Simulation summary

Task: estimate the r²SCAN+rVV10 result for the etch step *GaCl + HCl(g) → *GaCl-Cl + H (on 1 As), where Cl is shared with In (HCl splitting its H-Cl bond; once the site has reacted with 1 HCl) on pristine In0.5Ga0.5As(110) (in-plane cell area of 1.46 nm²) (remark: not checked against measurements; the alloy is an ordered stand-in).
Answer: adsorption energy of the pre-reaction complex (negative if exothermic) -0.81 eV and E(product) − E(separated reactants) -0.41 eV